Formula	Symmetry	Method	Bandgap difference (lowest direct − fundamental, DD-r2SCANH) [eV]
In3Ga5O12	Ia-3d	DD-r2SCANH with spin-orbit coupling	0.00
Al2SiO5	Pnnm	DD-r2SCANH	0.00
MgAlTaWN4	Pmn21	DD-r2SCANH with spin-orbit coupling	0.57
BaHgS2	Pa-3	DD-r2SCANH with spin-orbit coupling	0.13